Simulation summary

- missing O atom near the interface of amorphous HfO₂ with amorphous In₃GaZn₂O₈, 2.0 Å into the amorphous HfO2 from interface 1, total charge 0, reaction: the O vacancy + H2 → 2 H on its cations: r2SCAN (remark: one path at one site in one model; the products have a lower arrangement; only H's modes are counted; not checked against measurements) vibrational zero-point term in the forward activation barrier for ¹H -0.213 eV, ΔZPE of the forward barrier for D -0.151 eV, ZPE correction to the reverse activation energy (H) -0.192 eV, zero-point energy correction to the reverse barrier for deuterium -0.136 eV, zero-point energy correction to the reaction energy, with hydrogen -0.021 eV, ZPE(final state) − ZPE(initial state), D isotope -0.015 eV
- AsInPt₅ (P4/mmm), r2SCAN structure: r²SCAN + Boltzmann transport with a constant mean free path (remark: not checked against measurements) orbital MR (B ⊥ I, Bλ = 100 T nm, three-axis average) 1.6 %, orbital MR (B ⊥ I, Bλ = 1000 T nm, three-axis average) 47 %, longitudinal orbital MR ratio [ρ(B) − ρ(0)]/ρ(0) at Bℓ = 100 T nm, three-axis mean 0.37 %, longitudinal orbital MR ratio [ρ(B) − ρ(0)]/ρ(0) at Bℓ = 1000 T nm, three-axis mean 12 %